[r2SCAN+rVV10 with HSE06 band edges] ordered GeSe0.75S0.25 (P-1, #2), boron interstitial (B_i), ordered alloy (remark: a lower state may be missing; a charge may not be stable): highest stable charge = 3 e